DFT results

Q: What does PET-OMAD-S (machine-learned potential) give for bromine at the tellurium position (next to 6 Sn) in rhombohedral PbSnSeTe in R-3m (1/8 substitution)?
A: The substitution energy is -0.43 eV.